Mg$_2$GeO$_4$ (#74), P = 12 GPa by r2SCAN → largest O–ligand distance in the first coordination shell 2.008 angstrom, ΔV/V -6.305 %
Ta$_2$O$_5$ (#59) by r2SCAN → largest O–ligand distance in the first coordination shell 2.201 angstrom
beta-Ga$_2$O$_3$ (#12), -1% biaxial strain parallel to (001) by r2SCAN → largest O–ligand distance in the first coordination shell 2.061 angstrom, relative change in the (001) interplanar spacing 0.658 %
beta-V$_2$O$_5$, -2.4% biaxial strain parallel to (001) by r2SCAN+D3(BJ) → largest O–ligand distance in the first coordination shell 1.864 angstrom, relative change in the (001) interplanar spacing 3.411 %
Cs$_2$OsO$_2$F$_4$ (#12), uniaxial [001] strain of +2.4% by r2SCAN → largest O–ligand distance in the first coordination shell 1.737 angstrom, average strain perpendicular to the loading direction -0.562 %
GaNbO$_4$ (#12), -1.5% biaxial strain parallel to (001) by r2SCAN → largest O–ligand distance in the first coordination shell 2.180 angstrom, relative change in the (001) interplanar spacing 1.194 %
HfO2 (Pmn21) by r2SCAN → largest O–ligand distance in the first coordination shell 2.286 angstrom
brownmillerite Sr2In2O5 (Ima2) by r2SCAN → largest O–ligand distance in the first coordination shell 2.655 angstrom